DFT results

compound  space group  functional  E_form [eV atom⁻¹]
rhombohedral AlBiLaO6Sc  R3, rhombohedral  MACE-MPA-0+D3(BJ) (machine-learned potential)  -3.06